formula  system  functional  remark  result
the transition state for diffusion of N into the Si-terminated hexagonal MoSi2(10-11) surface  the most weakly bound atom of an adsorbed layer of 9.8 N atoms/nm² (7 per cell), with the others left on the surface, between its most stable site up to 2.15 Å deep and that 2.15 to 4.3 Å deep  rev-vdW-DF2  the layer reconstructs the surface, and other reconstructions may be lower  largest N-induced displacement of a host atom (all N atoms in the cell combined) 1.65 Å; total host strain energy E<sub>strain</sub> from all N atoms in the cell 6.59 eV
transition state for N diffusion into Sc-terminated ScSi(010)  axes c < a < b, 1.7 N atoms/nm², between its most stable site on the surface and that up to 2.15 Å deep  rev-vdW-DF2  -  maximum host-atom displacement Δr<sub>max</sub> 0.31 Å; host-lattice distortion energy E<sub>dist</sub> 0.84 eV
subsurface interstitial F under the Si-terminated ZrSi2(021) surface  axes c < a < b, 1.6 F atoms/nm², most stable site 2.58 to 5.16 Å deep  rev-vdW-DF2  -  maximum host-atom displacement Δr<sub>max</sub> 0.95 Å; host-lattice distortion energy E<sub>dist</sub> 1.77 eV
interstitial N atom beneath the Mo(111) surface  the most weakly bound atom of an adsorbed layer of 9.7 N atoms/nm² (5 per cell), with the others left on the surface, most stable site 2.15 to 4.3 Å deep  rev-vdW-DF2  the layer reconstructs the surface, and other reconstructions may be lower  largest N-induced displacement of a host atom (all N atoms in the cell combined) 1.56 Å; total host strain energy E<sub>strain</sub> from all N atoms in the cell 5.19 eV
H/Rh(211) (stepped surface)  the most weakly bound atom of an adsorbed layer of 9.9 H atoms/nm² (7 per cell), with the others left on the surface, most stable site  rev-vdW-DF2  -  largest H-induced displacement of a host atom (all H atoms in the cell combined) 0.08 Å; total host strain energy E<sub>strain</sub> from all H atoms in the cell 0.10 eV